Calculated properties

We ran r²SCAN+rVV10 on Zr(NEtMe)4 adsorbed on bare Pt(111) (molecular adsorption, coverage 0.60 nm⁻²) and found that its minimum Zr-Pt distance between adsorbate Zr and surface Pt is 2.81 Å, its minimum N-Pt distance between adsorbate N and surface Pt is 2.08 Å, its maximum change in Zr–N bond length upon adsorption is 0.335 Å, its maximum change in C–N bond length upon adsorption is 0.034 Å and its maximum change in C–H bond length upon adsorption is 0.015 Å.